Within PW91, monoclinic PtPdGeSi (Pm, no. 6) (superlattice period 1 + 1) is found to have an atomic volume of 16.2 A^3/atom.